Simulation summary

compound	space group	case	functional	remark	result
half-Heusler TiPtGe	No. 216	P_Ge	HSE06 hybrid DFT	further charges may be stable	transition level above valence band (+1/0) 1.47 eV; transition level below conduction band (+1/0) 0.16 eV
BaAu2	No. 191	dilute Si solute	r2SCAN meta-GGA	it replaces Au	heat of solution at saturation 0.57 eV; change of volume -7.5 Å³ per solute atom
ordered W0.5Mo0.5O2	No. 2	-	r2SCAN meta-GGA	-	sizes of spin moments (with spin-orbit coupling, Mo) 0.49 μB
C14H9Cu2N5S2	No. 4	-	HSE06 hybrid DFT	-	calculated layer band gap 2.04 eV
Cu6SnWS8	No. 216	v_W	r2SCAN with HSE06 band edges	-	unpaired electrons (charge 0) 0.00; unpaired electrons (charge -1) 1
Zn3BeTe4 (110) surface	No. 215	top layer Te, then 2 Zn, from the bulk band edges	r2SCAN+rVV10	-	electron affinity 3.08 eV
In6W0.75Te0.25O12	R-3	random alloy	HSE06 hybrid DFT	-	calculated band gap 3.43 eV
2H-molybdenum(IV) selenide	No. 194	v_Mo	HSE06 hybrid DFT	-	emission width at 300 K (electron capture at charge 0) 0.19 eV
W7MoSe16	P-6m2	interstitial Se	HSE06 hybrid DFT	further charges may be stable	transition level above valence band (0/-2) 1.45 eV; transition level below conduction band (0/-2) 0.04 eV
SrZnSi (10-12) surface	No. 194	top layer ZnSi, then 2 Sr	r2SCAN meta-GGA	-	surface energy 0.93 J/m2
6H-Ba4Ta2O9	No. 176	Mo_Ta	r2SCAN with HSE06 band edges	-	zero phonon line (hole capture at charge 0) 3.49 eV; relaxation energy (hole capture at charge 0) 0.99 eV; mean phonon energy (hole capture at charge 0) 70 meV; lower bound on the Huang Rhys factor (hole capture at charge 0) 14.1; classical barrier to nonradiative capture (hole capture at charge 0) 1.58 eV; emission peak if radiative (hole capture at charge 0) 2.50 eV
SiS2	P21/c	P on Si's site	r2SCAN+rVV10 with HSE06 band edges	-	transition level above valence band (+1/0) 2.42 eV; transition level below conduction band (+1/0) 1.66 eV; transition level above valence band (0/-1) 2.60 eV; transition level below conduction band (0/-1) 1.48 eV
Ca2Ta2O6F (331) surface	No. 227	top layer O, then F	r2SCAN meta-GGA	-	work function 2.85 eV
Li2SrGeS4 (101) surface	No. 121	top layer a half-occupied layer of Sr, then S	r2SCAN meta-GGA	-	surface energy 0.60 J/m2
K2HfH6	No. 189	v_H, 3g site (0.69, 0, 0.5), chemical potentials set by the decomposition products	r2SCAN with HSE06 band edges	-	formation energy with Fermi level in mid gap 0.35 eV
YVO2(SeO3)2 (110) surface	No. 39	top layer O, then O and O	r2SCAN meta-GGA	-	filled surface states above valence top 0.23 eV; empty surface states below conduction bottom 0.12 eV; tensile surface stress averaged over directions 0.4 N/m
cobalt phosphoselenide	No. 61	self-trapped electron	r2SCAN meta-GGA	no self-trapped carrier was found	trapping energy 0.00 eV
Cu3NbSeS3 (11-20) surface	No. 160	top layer a half-occupied layer of Cu2S2, then CuNbSeS, from the bulk band edges	HSE06 hybrid DFT	-	ionization energy 5.41 eV
Ag2PtF6	No. 148	-	r2SCAN+rVV10	-	layer thickness between outermost nuclei 2.04 Å; layer strain when freed 0.5 %; layer spacing in the crystal 3.84 Å; shortest contact between layers 2.75 Å
covellite CuS	P63/mmc	(0001) surface, ending in CuS over Cu	r2SCAN meta-GGA	-	work function 5.63 eV
Cd3O2S	Cc	N on S's site, in the growth that favours it most	r2SCAN with HSE06 band edges	further charges may be stable	formation energy with Fermi level at valence band top (charge +1) 3.21 eV; formation energy with Fermi level at valence band top (charge 0) 3.08 eV; formation energy with Fermi level at valence band top (charge -1) 4.25 eV
YFeCoB2 (101) surface	No. 119	top layer B, then Fe	r2SCAN meta-GGA	-	work function 5.01 eV
CdZnSeS (11-20) surface	No. 156	top layer CdZnSeS, then CdZnSeS	r2SCAN meta-GGA	-	outer atoms move out from slab middle (Zn) -0.52 Å; outer atoms move out from slab middle (S) 0.20 Å; outer atoms move out from slab middle (Cd) -0.39 Å; outer atoms move out from slab middle (Se) 0.07 Å
AgMg2AlSe4	No. 121	v_Se, defect formation energy minimized over growth conditions	r2SCAN+rVV10 with HSE06 band edges	-	formation energy with Fermi level at valence band top (charge +2) 0.88 eV; formation energy with Fermi level at valence band top (charge 0) 2.81 eV; formation energy with Fermi level at valence band top (charge -1) 5.60 eV; formation energy with Fermi level at valence band top (charge -2) 9.17 eV
SnxCa1−xTe (x = 0.244)	No. 225	random alloy	r2SCAN+rVV10	-	formation energy -1.50 eV/atom
ordered GeSe0.25S0.75 (001) surface	No. 6	top layer S, then Ge, Ge and Se, from the bulk band edges	HSE06 hybrid DFT	-	electron affinity 4.19 eV
ordered Cs0.4Rb0.6Br	No. 12	O_Br, crystallographic site 4i, (x, y, z) = (0.21, 0, 0.3)	r2SCAN+rVV10 with HSE06 band edges	-	emission width at 300 K (hole capture at charge -1) 0.55 eV
SmRhZn (001) surface	No. 62	top layer Sm, then Rh	r2SCAN meta-GGA	-	outer atoms move out from slab middle (Sm) -0.13 Å
Ba4Ti3O10	Fmm2	interstitial H	r2SCAN with HSE06 band edges	-	transition level above valence band (+1/-1) 3.19 eV; transition level below conduction band (+1/-1) 0.65 eV
elemental silicon	-	H_i-H_i associate	HSE06 hybrid DFT	shallow levels aren't counted	only stable charge 0 e
Ti3VC2 (011) surface	No. 74	top layer C, then 2 Ti	r2SCAN meta-GGA	-	surface energy 3.13 J/m2
K3VO3S	No. 11	H_i, defect formation energy minimized over growth conditions	r2SCAN with HSE06 band edges	-	formation energy with Fermi level at valence band top (charge +1) -1.11 eV; formation energy with Fermi level at valence band top (charge 0) 1.53 eV; formation energy with Fermi level at valence band top (charge -1) 5.36 eV